Computed values

pair of bare Cu(111) and, as its reference, amorphous SiO2 with 4.1 OH/nm², initial uptake of bis(cyclopentadienyl)dihydridomolybdenum with no inhibitor, precursor at 10 Pa
functional: transition-state theory on optB88-vdW//r²SCAN+rVV10 (no better than guessing on published processes)
remark: r2SCAN+rVV10 missed its lab check on sticking probabilities; first steps on ideal surfaces, not a film's selectivity; one patch of a glass that a learned potential made; the slab has a lower form; this approach missed its lab check on selectivity; uptake on Cu(111) may be too high; uptake on SiO2 may be too high
lg of the substrate-to-substrate uptake rate ratio, Cu(111) divided by SiO2, T = 350 °C: 3.3